Relaxed structures from a DFT study of MoBr4 adsorbed on Si-terminated tetragonal MoSi2(112) precovered with 6.5 CH3 per nm²

They can include metastable forms and reference structures, such as a clean host or a free molecule. Learned potentials proposed many of the starting structures, and made any amorphous part.

A slab (Br4C8H24Mo25Si60), relaxed in rev-vdW-DF2 with the first 48 atoms held:
121
Lattice="12.8556 0 0 -3.222 9.6417 0 0 0 30" pbc="T T F"
Si 3.178 3.18 6
Si 9.606 3.18 6
Si -0.039 6.394 6
Si 6.389 6.394 6
Si 3.172 9.608 6
Si 9.6 9.608 6
Si 5.609 2.397 6.673
Si 12.036 2.397 6.673
Si 2.392 5.611 6.673
Si 8.82 5.611 6.673
Si -0.825 8.825 6.673
Si 5.603 8.825 6.673
Mo 1.581 1.583 7.321
Mo 8.009 1.583 7.321
Mo 4.793 4.797 7.321
Mo 11.22 4.797 7.321
Mo 1.576 8.011 7.321
Mo 8.004 8.011 7.321
Si 3.982 0.769 7.968
Si 10.41 0.769 7.968
Si 0.765 3.983 7.968
Si 7.193 3.983 7.968
Si 3.977 7.197 7.968
Si 10.404 7.197 7.968
Si 3.196 3.199 8.641
Si 9.624 3.199 8.641
Si -0.02 6.413 8.641
Si 6.407 6.413 8.641
Si 3.191 9.627 8.641
Si 9.619 9.627 8.641
Mo 5.597 2.385 9.289
Mo 12.024 2.385 9.289
Mo 2.38 5.599 9.289
Mo 8.808 5.599 9.289
Mo -0.836 8.813 9.289
Mo 5.591 8.813 9.289
Si 1.57 1.571 9.937
Si 7.997 1.571 9.937
Si 4.781 4.785 9.937
Si 11.209 4.785 9.937
Si 1.564 7.999 9.937
Si 7.992 7.999 9.937
Si 4 0.787 10.609
Si 10.428 0.787 10.609
Si 0.784 4.001 10.609
Si 7.212 4.001 10.609
Si 3.995 7.215 10.609
Si 10.423 7.215 10.609
Mo 3.169 9.616 11.202
Mo 3.176 3.184 11.264
Mo 9.624 3.202 11.277
Mo -0.001 6.396 11.324
Mo 6.423 6.417 11.255
Mo 9.614 9.628 11.297
Si 5.631 2.383 11.89
Si 11.948 2.479 11.853
Si 2.401 5.578 11.917
Si 5.575 8.826 11.877
Si 8.799 5.626 12.043
Si -0.87 8.784 12
Si -1.589 4.851 12.415
Si 1.758 1.514 12.559
Si 7.948 1.547 12.621
Si 1.684 8.044 12.628
Si 4.791 4.765 12.725
Si 8.066 8.058 12.662
Mo 7.199 3.957 13.131
Mo 4.015 7.21 13.089
Mo 4.077 0.791 13.155
Mo 10.328 0.789 13.191
Mo 0.807 3.96 13.307
Mo -2.349 7.19 13.282
Si 6.343 6.495 13.742
Si -0.196 1.435 13.825
Si 3.249 3.081 13.834
Si 9.473 3.235 13.905
Si 0.201 6.288 13.944
Si 5.966 2.123 14.487
Si 5.515 8.798 14.479
Si 3.011 9.3 14.471
Si 3.02 5.36 14.564
Si -0.184 8.755 14.576
Si 11.038 4.918 14.71
H 7.54 4.482 15.061
C 7.233 5.59 15.136
C 9.563 1.92 15.343
H 10.291 1.081 15.443
H 8.181 6.09 15.378
Br 9.668 8.549 15.406
H 8.557 1.565 15.588
Si 0.668 3.373 15.934
Mo -1.226 6.945 15.877
H 6.597 5.605 16.032
H 9.901 2.617 16.121
H 3.12 2.602 16.312
H 4.735 5.343 16.264
H 2.102 7.84 16.304
C 2.531 8.851 16.267
C 5.913 2.441 16.375
C 3.642 5.398 16.368
C 5.878 8.573 16.352
H 6.952 8.363 16.48
H 5.766 3.513 16.561
H 1.895 1.382 16.692
C 2.121 2.462 16.742
H 5.31 7.715 16.739
H 1.771 9.527 16.675
H 11.893 1.615 16.787
H 6.866 2.151 16.846
H 3.392 6.357 16.836
H 5.104 1.892 16.873
H 3.401 8.874 16.938
H 3.314 4.587 17.022
H 5.63 9.453 16.961
C -0.685 2.643 17.063
H 11.277 3.27 17.17
Br 0.57 5.497 17.173
Br 9.884 5.823 17.499
H 2.16 2.723 17.813
Br -0.635 8.566 17.845
H -0.212 2.595 18.057

A slab (Br4C8H24Mo25Si60, net moment 0.8 μB), relaxed in rev-vdW-DF2 with the first 48 atoms held:
121
Lattice="12.8556 0 0 -3.222 9.6417 0 0 0 30" pbc="T T F"
Si 3.178 3.18 6
Si 9.606 3.18 6
Si -0.039 6.394 6
Si 6.389 6.394 6
Si 3.172 9.608 6
Si 9.6 9.608 6
Si 5.609 2.397 6.673
Si 12.036 2.397 6.673
Si 2.392 5.611 6.673
Si 8.82 5.611 6.673
Si -0.825 8.825 6.673
Si 5.603 8.825 6.673
Mo 1.581 1.583 7.321
Mo 8.009 1.583 7.321
Mo 4.793 4.797 7.321
Mo 11.22 4.797 7.321
Mo 1.576 8.011 7.321
Mo 8.004 8.011 7.321
Si 3.982 0.769 7.968
Si 10.41 0.769 7.968
Si 0.765 3.983 7.968
Si 7.193 3.983 7.968
Si 3.977 7.197 7.968
Si 10.404 7.197 7.968
Si 3.196 3.199 8.641
Si 9.624 3.199 8.641
Si -0.02 6.413 8.641
Si 6.407 6.413 8.641
Si 3.191 9.627 8.641
Si 9.619 9.627 8.641
Mo 5.597 2.385 9.289
Mo 12.024 2.385 9.289
Mo 2.38 5.599 9.289
Mo 8.808 5.599 9.289
Mo -0.836 8.813 9.289
Mo 5.591 8.813 9.289
Si 1.57 1.571 9.937
Si 7.997 1.571 9.937
Si 4.781 4.785 9.937
Si 11.209 4.785 9.937
Si 1.564 7.999 9.937
Si 7.992 7.999 9.937
Si 4 0.787 10.609
Si 10.428 0.787 10.609
Si 0.784 4.001 10.609
Si 7.212 4.001 10.609
Si 3.995 7.215 10.609
Si 10.423 7.215 10.609
Mo 3.173 3.188 11.226
Mo 3.182 9.615 11.233
Mo 9.638 3.178 11.259
Mo 0.001 6.408 11.286
Mo 6.401 6.42 11.315
Mo 9.611 9.629 11.306
Si 5.591 8.824 11.839
Si 5.569 2.393 11.893
Si 12.045 2.41 11.891
Si 2.358 5.625 11.875
Si 8.822 5.605 11.883
Si -0.814 8.832 11.991
Si 1.651 1.604 12.644
Si 7.973 1.571 12.608
Si 4.888 4.738 12.558
Si 1.635 8.033 12.672
Si 8.005 8.02 12.682
Si 11.151 4.689 12.804
Mo 7.238 3.989 13.079
Mo 4.014 7.226 13.147
Mo 10.389 7.201 13.137
Mo 4.082 0.833 13.16
Mo 10.437 0.786 13.202
Mo 0.808 3.983 13.216
Si -0.199 6.415 13.76
Si 3.261 9.592 13.82
Si 9.481 3.138 13.888
Si 9.597 9.542 13.89
Si 6.398 6.192 13.988
Si 3.146 5.109 14.188
Si 5.721 8.726 14.279
Si 2.962 2.784 14.41
Si -0.453 2.182 14.479
Si 5.913 2.308 14.495
Si 9.08 5.45 14.529
H 3.636 0.464 15.043
H 0.716 4.384 15.231
Si -1.523 8.288 15.195
C 0.315 5.456 15.308
C 9.434 1.906 15.38
H 1.028 8.418 15.394
H 10.095 1.012 15.491
H 8.407 1.563 15.549
C 0.181 9.103 15.52
H -0.612 5.336 15.888
H 1.071 5.984 15.905
Mo 5.535 7.134 16.132
H 9.765 2.541 16.211
H 1.95 1.521 16.309
C 2.597 2.408 16.251
C -0.669 2.399 16.365
C 5.95 2.452 16.387
C 9.162 5.187 16.409
H 11.548 3.267 16.584
Br 3.516 5.492 16.587
H 0.204 9.427 16.574
H 6.992 2.527 16.729
H 5.45 3.39 16.677
H 8.583 4.301 16.704
H 10.205 5.068 16.744
H 11.744 1.508 16.829
H 3.519 2.196 16.804
H 0.297 2.591 16.838
H 2.096 3.238 16.762
Br 7.539 8.603 16.792
H 5.483 1.604 16.906
H 8.728 6.043 16.938
Br 3.862 8.886 16.871
C -1.94 7.977 17.009
H 9.96 7.494 17.208
H -1.124 7.375 17.448
H -1.932 8.948 17.534
Br 6.291 5.877 18.186

A slab (Br4C8H24Mo25Si60), relaxed in rev-vdW-DF2 with the first 48 atoms held:
121
Lattice="12.8556 0 0 -3.222 9.6417 0 0 0 30" pbc="T T F"
Si 3.178 3.18 6
Si 9.606 3.18 6
Si -0.039 6.394 6
Si 6.389 6.394 6
Si 3.172 9.608 6
Si 9.6 9.608 6
Si 5.609 2.397 6.673
Si 12.036 2.397 6.673
Si 2.392 5.611 6.673
Si 8.82 5.611 6.673
Si -0.825 8.825 6.673
Si 5.603 8.825 6.673
Mo 1.581 1.583 7.321
Mo 8.009 1.583 7.321
Mo 4.793 4.797 7.321
Mo 11.22 4.797 7.321
Mo 1.576 8.011 7.321
Mo 8.004 8.011 7.321
Si 3.982 0.769 7.968
Si 10.41 0.769 7.968
Si 0.765 3.983 7.968
Si 7.193 3.983 7.968
Si 3.977 7.197 7.968
Si 10.404 7.197 7.968
Si 3.196 3.199 8.641
Si 9.624 3.199 8.641
Si -0.02 6.413 8.641
Si 6.407 6.413 8.641
Si 3.191 9.627 8.641
Si 9.619 9.627 8.641
Mo 5.597 2.385 9.289
Mo 12.024 2.385 9.289
Mo 2.38 5.599 9.289
Mo 8.808 5.599 9.289
Mo -0.836 8.813 9.289
Mo 5.591 8.813 9.289
Si 1.57 1.571 9.937
Si 7.997 1.571 9.937
Si 4.781 4.785 9.937
Si 11.209 4.785 9.937
Si 1.564 7.999 9.937
Si 7.992 7.999 9.937
Si 4 0.787 10.609
Si 10.428 0.787 10.609
Si 0.784 4.001 10.609
Si 7.212 4.001 10.609
Si 3.995 7.215 10.609
Si 10.423 7.215 10.609
Mo 3.191 3.188 11.188
Mo -0.032 6.422 11.196
Mo 6.389 6.414 11.213
Mo 3.198 9.631 11.238
Mo 9.633 3.186 11.257
Mo 9.598 9.605 11.404
Si 8.709 5.716 11.829
Si 5.607 8.81 11.848
Si 5.588 2.412 11.898
Si 2.389 5.578 11.873
Si 12.03 2.371 12.007
Si -0.849 8.819 11.987
Si -1.435 4.832 12.516
Si 8.016 1.622 12.642
Si 1.691 1.691 12.627
Si 4.76 4.777 12.739
Si 1.582 7.937 12.707
Si 7.97 7.95 12.712
Mo 4.048 0.8 13.095
Mo 0.829 4.045 13.127
Mo 7.202 4.011 13.122
Mo 4.004 7.199 13.075
Mo 10.397 0.747 13.289
Mo -2.394 7.197 13.255
Si 9.485 4.809 13.835
Si 3.088 9.584 13.767
Si 6.33 6.323 14.039
Si 9.526 9.559 14.007
Si 5.404 8.812 14.341
Si 2.951 2.993 14.433
Si 2.559 5.589 14.439
Si -0.117 6.047 14.419
Si 5.428 2.641 14.459
Si -0.15 8.444 14.474
Si 11.641 2.854 14.559
Si 9.073 2.646 14.672
H 1.975 0.643 15.198
C 0.905 0.674 15.403
Mo 7.606 8.355 15.372
H 0.682 1.725 15.561
Br 9.635 6.769 15.734
H 0.667 0.127 16.325
C 5.633 2.191 16.307
C -0.394 5.623 16.27
C 2.803 6.061 16.272
H 2.746 7.159 16.328
H 6.546 1.594 16.428
C 2.684 2.931 16.353
H -1.383 5.188 16.435
C 0.111 8.723 16.356
H 3.532 0.142 16.536
C 11.726 2.657 16.476
C 8.741 3.028 16.514
H 0.339 4.859 16.547
H 3.839 5.798 16.534
H 4.793 1.57 16.632
H 1.706 3.367 16.592
Br 6.448 6.1 16.568
H 11.409 1.639 16.741
H 7.678 3.221 16.652
H 9.249 3.977 16.734
H 0.99 8.154 16.69
Br 5.358 9.268 16.683
H 2.719 1.931 16.798
H 3.445 3.551 16.848
H -0.121 2.81 16.874
H 5.689 3.076 16.958
H 11.072 3.363 16.992
H 2.123 5.618 17.007
H -0.29 6.467 16.959
H -0.763 8.431 16.956
H 9.079 2.258 17.213
Br 8.421 8.876 17.787

A slab (Br4C8H24Mo25Si60, net moment 1 μB), relaxed in rev-vdW-DF2 with the first 48 atoms held:
121
Lattice="12.8556 0 0 -3.222 9.6417 0 0 0 30" pbc="T T F"
Si 3.178 3.18 6
Si 9.606 3.18 6
Si -0.039 6.394 6
Si 6.389 6.394 6
Si 3.172 9.608 6
Si 9.6 9.608 6
Si 5.609 2.397 6.673
Si 12.036 2.397 6.673
Si 2.392 5.611 6.673
Si 8.82 5.611 6.673
Si -0.825 8.825 6.673
Si 5.603 8.825 6.673
Mo 1.581 1.583 7.321
Mo 8.009 1.583 7.321
Mo 4.793 4.797 7.321
Mo 11.22 4.797 7.321
Mo 1.576 8.011 7.321
Mo 8.004 8.011 7.321
Si 3.982 0.769 7.968
Si 10.41 0.769 7.968
Si 0.765 3.983 7.968
Si 7.193 3.983 7.968
Si 3.977 7.197 7.968
Si 10.404 7.197 7.968
Si 3.196 3.199 8.641
Si 9.624 3.199 8.641
Si -0.02 6.413 8.641
Si 6.407 6.413 8.641
Si 3.191 9.627 8.641
Si 9.619 9.627 8.641
Mo 5.597 2.385 9.289
Mo 12.024 2.385 9.289
Mo 2.38 5.599 9.289
Mo 8.808 5.599 9.289
Mo -0.836 8.813 9.289
Mo 5.591 8.813 9.289
Si 1.57 1.571 9.937
Si 7.997 1.571 9.937
Si 4.781 4.785 9.937
Si 11.209 4.785 9.937
Si 1.564 7.999 9.937
Si 7.992 7.999 9.937
Si 4 0.787 10.609
Si 10.428 0.787 10.609
Si 0.784 4.001 10.609
Si 7.212 4.001 10.609
Si 3.995 7.215 10.609
Si 10.423 7.215 10.609
Mo -0.044 6.421 11.213
Mo 3.2 9.615 11.234
Mo 3.192 3.215 11.34
Mo 9.646 3.197 11.274
Mo 6.41 6.419 11.306
Mo 9.622 9.603 11.306
Si 5.593 2.401 11.908
Si 2.396 5.602 11.88
Si 8.82 5.623 11.893
Si 5.593 8.823 11.87
Si 12.032 2.395 11.992
Si -0.847 8.8 11.96
Si 1.634 8.04 12.517
Si 1.641 1.528 12.592
Si -1.589 4.819 12.595
Si 4.792 4.812 12.577
Si 8.034 7.985 12.634
Si 7.952 1.544 12.735
Mo 10.394 0.733 13.142
Mo 4.05 0.77 13.109
Mo 7.223 4.02 13.083
Mo 0.8 4.057 13.136
Mo 3.991 7.258 13.17
Mo -2.377 7.151 13.263
Si 9.513 3.186 13.774
Si 12.719 0.127 13.874
Si 3.165 9.539 13.871
Si 3.039 2.986 14.009
Si 6.112 6.034 14.178
Si 1.94 6.157 14.275
Si 5.863 8.611 14.328
Si -0.007 8.197 14.373
Si 6.128 2.189 14.486
Si 8.874 5.482 14.494
Si -0.509 5.769 14.58
Si 0.502 2.27 14.73
H 10.541 1.131 15.203
H 10.238 7.474 15.23
C 10.183 2.211 15.264
C 9.927 8.571 15.29
H 11.021 2.758 15.718
C 3.517 3.282 15.827
H 8.979 8.479 15.847
H -2.175 9.034 15.932
H 9.353 2.152 15.984
H 4.314 4.021 15.961
Mo 5.184 7.191 16.238
C 0.174 8.79 16.186
H 3.025 0.179 16.286
H 3.83 2.332 16.277
C 6.405 2.539 16.328
H 2.639 3.656 16.362
C 8.839 5.389 16.39
C -0.756 5.473 16.445
H 1.253 8.808 16.404
H 6.205 3.604 16.49
C 0.59 2.007 16.618
H 7.464 2.362 16.558
H -1.28 4.518 16.591
Br 2.646 6.261 16.585
H 9.479 4.557 16.719
H 7.818 5.179 16.73
Br 3.936 9.289 16.78
H 1.511 1.484 16.914
H -1.354 6.257 16.929
H 9.169 6.306 16.893
H -0.317 8.15 16.933
H -0.264 1.398 16.954
H 5.795 1.959 17.032
H 0.209 5.403 16.964
H 0.57 2.973 17.143
Br 7.146 8.447 17.32
Br 5.595 5.52 18.053

A slab (Br4C8H24Mo25Si60), relaxed in rev-vdW-DF2 with the first 48 atoms held:
121
Lattice="12.8556 0 0 -3.222 9.6417 0 0 0 30" pbc="T T F"
Si 3.178 3.18 6
Si 9.606 3.18 6
Si -0.039 6.394 6
Si 6.389 6.394 6
Si 3.172 9.608 6
Si 9.6 9.608 6
Si 5.609 2.397 6.673
Si 12.036 2.397 6.673
Si 2.392 5.611 6.673
Si 8.82 5.611 6.673
Si -0.825 8.825 6.673
Si 5.603 8.825 6.673
Mo 1.581 1.583 7.321
Mo 8.009 1.583 7.321
Mo 4.793 4.797 7.321
Mo 11.22 4.797 7.321
Mo 1.576 8.011 7.321
Mo 8.004 8.011 7.321
Si 3.982 0.769 7.968
Si 10.41 0.769 7.968
Si 0.765 3.983 7.968
Si 7.193 3.983 7.968
Si 3.977 7.197 7.968
Si 10.404 7.197 7.968
Si 3.196 3.199 8.641
Si 9.624 3.199 8.641
Si -0.02 6.413 8.641
Si 6.407 6.413 8.641
Si 3.191 9.627 8.641
Si 9.619 9.627 8.641
Mo 5.597 2.385 9.289
Mo 12.024 2.385 9.289
Mo 2.38 5.599 9.289
Mo 8.808 5.599 9.289
Mo -0.836 8.813 9.289
Mo 5.591 8.813 9.289
Si 1.57 1.571 9.937
Si 7.997 1.571 9.937
Si 4.781 4.785 9.937
Si 11.209 4.785 9.937
Si 1.564 7.999 9.937
Si 7.992 7.999 9.937
Si 4 0.787 10.609
Si 10.428 0.787 10.609
Si 0.784 4.001 10.609
Si 7.212 4.001 10.609
Si 3.995 7.215 10.609
Si 10.423 7.215 10.609
Mo 3.169 9.616 11.202
Mo 3.176 3.184 11.264
Mo 9.624 3.202 11.277
Mo -0.001 6.397 11.324
Mo 6.423 6.417 11.255
Mo 9.614 9.628 11.297
Si 5.631 2.383 11.89
Si 11.948 2.479 11.853
Si 2.401 5.578 11.917
Si 5.575 8.826 11.877
Si 8.799 5.626 12.043
Si -0.87 8.784 12.001
Si -1.59 4.851 12.415
Si 1.758 1.514 12.559
Si 7.947 1.546 12.623
Si 1.684 8.044 12.628
Si 4.79 4.765 12.726
Si 8.065 8.058 12.662
Mo 7.199 3.957 13.131
Mo 4.015 7.21 13.09
Mo 4.077 0.792 13.155
Mo 10.329 0.788 13.191
Mo 0.807 3.96 13.307
Mo -2.35 7.191 13.282
Si 6.342 6.493 13.741
Si -0.196 1.435 13.825
Si 3.248 3.081 13.834
Si 9.473 3.234 13.904
Si 0.199 6.289 13.944
Si 5.967 2.123 14.487
Si 5.516 8.797 14.478
Si 3.011 9.3 14.469
Si 3.019 5.361 14.564
Si -0.184 8.757 14.578
Si 11.035 4.919 14.71
H 7.538 4.481 15.06
C 7.233 5.59 15.136
C 9.564 1.919 15.341
H 10.292 1.078 15.437
H 8.181 6.089 15.379
Br 9.668 8.55 15.406
H 8.559 1.563 15.587
Si 0.67 3.372 15.932
Mo -1.226 6.946 15.876
H 6.596 5.604 16.032
H 9.905 2.612 16.121
H 3.122 2.604 16.311
H 4.734 5.35 16.265
H 2.095 7.842 16.299
C 2.531 8.85 16.265
C 5.916 2.444 16.374
C 3.64 5.4 16.368
C 5.879 8.575 16.352
H 6.954 8.373 16.481
H 5.762 3.516 16.559
H 1.898 1.379 16.675
C 2.122 2.459 16.738
H 5.317 7.714 16.739
H 1.777 9.53 16.677
H 11.895 1.614 16.788
H 6.872 2.163 16.844
H 3.385 6.358 16.836
H 5.112 1.89 16.877
H 3.402 8.864 16.934
H 3.315 4.588 17.023
H 5.624 9.454 16.961
C -0.684 2.643 17.061
H 11.278 3.271 17.165
Br 0.568 5.495 17.172
Br 9.882 5.828 17.501
H 2.158 2.708 17.811
Br -0.634 8.565 17.845
H -0.212 2.6 18.055

A slab (Br4C8H24Mo25Si60, net moment 2.1 μB), relaxed in rev-vdW-DF2 with the first 48 atoms held:
121
Lattice="12.8556 0 0 -3.222 9.6417 0 0 0 30" pbc="T T F"
Si 3.178 3.18 6
Si 9.606 3.18 6
Si -0.039 6.394 6
Si 6.389 6.394 6
Si 3.172 9.608 6
Si 9.6 9.608 6
Si 5.609 2.397 6.673
Si 12.036 2.397 6.673
Si 2.392 5.611 6.673
Si 8.82 5.611 6.673
Si -0.825 8.825 6.673
Si 5.603 8.825 6.673
Mo 1.581 1.583 7.321
Mo 8.009 1.583 7.321
Mo 4.793 4.797 7.321
Mo 11.22 4.797 7.321
Mo 1.576 8.011 7.321
Mo 8.004 8.011 7.321
Si 3.982 0.769 7.968
Si 10.41 0.769 7.968
Si 0.765 3.983 7.968
Si 7.193 3.983 7.968
Si 3.977 7.197 7.968
Si 10.404 7.197 7.968
Si 3.196 3.199 8.641
Si 9.624 3.199 8.641
Si -0.02 6.413 8.641
Si 6.407 6.413 8.641
Si 3.191 9.627 8.641
Si 9.619 9.627 8.641
Mo 5.597 2.385 9.289
Mo 12.024 2.385 9.289
Mo 2.38 5.599 9.289
Mo 8.808 5.599 9.289
Mo -0.836 8.813 9.289
Mo 5.591 8.813 9.289
Si 1.57 1.571 9.937
Si 7.997 1.571 9.937
Si 4.781 4.785 9.937
Si 11.209 4.785 9.937
Si 1.564 7.999 9.937
Si 7.992 7.999 9.937
Si 4 0.787 10.609
Si 10.428 0.787 10.609
Si 0.784 4.001 10.609
Si 7.212 4.001 10.609
Si 3.995 7.215 10.609
Si 10.423 7.215 10.609
Mo 3.192 3.188 11.223
Mo -0.014 6.416 11.243
Mo 6.4 6.404 11.2
Mo 3.192 9.627 11.248
Mo 9.626 3.179 11.255
Mo 9.595 9.626 11.271
Si 5.594 2.4 11.915
Si 12.051 2.385 11.886
Si 2.412 5.579 11.905
Si 8.783 5.629 11.888
Si -0.809 8.839 11.885
Si 5.549 8.858 11.875
Si 4.838 4.839 12.598
Si 11.225 4.794 12.733
Si 8.092 7.967 12.653
Si 1.649 1.635 12.757
Si 7.984 1.585 12.752
Si 1.576 7.988 12.754
Mo 4.022 0.793 13.128
Mo 0.794 4.018 13.127
Mo 7.218 4.033 13.149
Mo -2.401 7.21 13.119
Mo 4.017 7.195 13.143
Mo 10.464 0.828 13.214
Si 9.607 3.197 13.785
Si -0.032 6.356 13.815
Si -3.174 9.601 13.826
Si 3.132 9.521 13.858
Si 6.177 8.239 14.111
Si 3.006 2.994 14.45
Si -0.756 2.529 14.501
Si 5.519 2.512 14.489
Si 2.532 5.521 14.498
Si 9 5.55 14.489
Si 6.077 5.899 14.516
Si -0.659 8.742 14.512
H 10.025 0.913 15.286
C 6.487 9.49 15.522
H 5.525 9.634 16.039
H 1.635 1.819 16.19
C 2.527 2.459 16.233
H 7.258 9.106 16.205
C 5.951 2.242 16.337
C 2.176 5.895 16.346
H 7.047 2.162 16.417
C 11.914 2.524 16.408
C 9.193 5.574 16.387
C 5.717 5.777 16.385
H 1.985 6.977 16.42
C -0.695 8.616 16.421
H 4.937 5.021 16.547
H 10.271 5.494 16.603
H 5.504 1.313 16.721
H 3.334 1.884 16.706
H 10.863 2.682 16.696
H 1.284 5.354 16.695
H -1.033 7.616 16.731
H -0.337 3.333 16.843
H 8.836 6.529 16.802
H 5.346 6.735 16.778
H 0.311 8.797 16.832
H 12.243 1.571 16.851
H 2.297 3.323 16.872
H 8.669 4.742 16.882
H -1.376 9.362 16.853
H 5.631 3.079 16.974
H 6.605 5.476 16.957
H 3.021 5.659 17.006
Br 3.797 8.694 18.385
Br 8.92 2.336 18.979
Br 7.696 8.545 19.068
Mo 8.852 0.017 19.607
Br 5.3 9.408 21.96

A slab (C8H24Mo24Si60), relaxed in rev-vdW-DF2 with the first 48 atoms held:
116
Lattice="12.8556 0 0 -3.222 9.6417 0 0 0 30" pbc="T T F"
Si 3.178 3.18 6
Si 9.606 3.18 6
Si -0.039 6.394 6
Si 6.389 6.394 6
Si 3.172 9.608 6
Si 9.6 9.608 6
Si 5.609 2.397 6.673
Si 12.036 2.397 6.673
Si 2.392 5.611 6.673
Si 8.82 5.611 6.673
Si -0.825 8.825 6.673
Si 5.603 8.825 6.673
Mo 1.581 1.583 7.321
Mo 8.009 1.583 7.321
Mo 4.793 4.797 7.321
Mo 11.22 4.797 7.321
Mo 1.576 8.011 7.321
Mo 8.004 8.011 7.321
Si 3.982 0.769 7.968
Si 10.41 0.769 7.968
Si 0.765 3.983 7.968
Si 7.193 3.983 7.968
Si 3.977 7.197 7.968
Si 10.404 7.197 7.968
Si 3.196 3.199 8.641
Si 9.624 3.199 8.641
Si -0.02 6.413 8.641
Si 6.407 6.413 8.641
Si 3.191 9.627 8.641
Si 9.619 9.627 8.641
Mo 5.597 2.385 9.289
Mo 12.024 2.385 9.289
Mo 2.38 5.599 9.289
Mo 8.808 5.599 9.289
Mo -0.836 8.813 9.289
Mo 5.591 8.813 9.289
Si 1.57 1.571 9.937
Si 7.997 1.571 9.937
Si 4.781 4.785 9.937
Si 11.209 4.785 9.937
Si 1.564 7.999 9.937
Si 7.992 7.999 9.937
Si 4 0.787 10.609
Si 10.428 0.787 10.609
Si 0.784 4.001 10.609
Si 7.212 4.001 10.609
Si 3.995 7.215 10.609
Si 10.423 7.215 10.609
Mo 3.192 3.188 11.225
Mo -0.014 6.417 11.244
Mo 6.4 6.405 11.201
Mo 3.192 9.627 11.247
Mo 9.626 3.179 11.257
Mo 9.594 9.626 11.272
Si 5.594 2.401 11.913
Si 12.054 2.381 11.886
Si 2.411 5.58 11.903
Si 8.783 5.627 11.886
Si -0.809 8.84 11.884
Si 5.549 8.858 11.873
Si 4.836 4.838 12.595
Si 11.224 4.795 12.726
Si 8.091 7.967 12.651
Si 1.648 1.637 12.76
Si 7.985 1.583 12.753
Si 1.576 7.989 12.753
Mo 4.023 0.793 13.127
Mo 0.791 4.021 13.127
Mo -2.402 7.207 13.119
Mo 4.018 7.196 13.141
Mo 10.465 0.827 13.218
Mo 7.217 4.032 13.152
Si 9.602 3.202 13.786
Si -0.033 6.36 13.816
Si -3.177 9.602 13.827
Si 3.136 9.524 13.851
Si 6.177 8.238 14.109
Si 3.009 3 14.442
Si 5.529 2.5 14.491
Si -0.813 2.593 14.501
Si 2.528 5.528 14.495
Si 8.983 5.564 14.484
Si 6.071 5.901 14.51
Si -0.661 8.745 14.507
H 10.035 0.886 15.311
C 6.494 9.466 15.547
H 5.539 9.607 16.075
H 1.637 1.8 16.156
C 2.504 2.47 16.221
H 7.274 9.072 16.215
C 5.954 2.217 16.347
H 7.049 2.122 16.425
C 11.872 2.572 16.414
C 9.181 5.574 16.385
C 5.699 5.796 16.383
C 2.198 5.905 16.351
C -0.694 8.607 16.416
H 2.112 6.998 16.451
H 4.96 5.001 16.553
H 10.259 5.478 16.597
H 5.491 1.293 16.726
H 3.316 1.93 16.727
H 10.816 2.635 16.72
H 1.259 5.44 16.687
H 5.269 6.741 16.75
H -1.138 7.65 16.723
H 12.298 1.652 16.844
H 2.221 3.333 16.84
H -0.443 3.43 16.839
H 8.843 6.534 16.807
H 0.334 8.666 16.808
H 8.647 4.749 16.878
H -1.274 9.425 16.865
H 5.642 3.058 16.983
H 3.014 5.572 17.007
H 6.596 5.556 16.968
